Calculations on a neutral silicon vacancy (V_Si) in hexagonal YAuSi (P63/mmc, no. 194) (calculated in a cell of 24 atoms) with r2SCAN+D3(BJ)-ATM+SOC yield a density of states within about 0.4 eV of the Fermi energy of 0.438 states/eV per atom.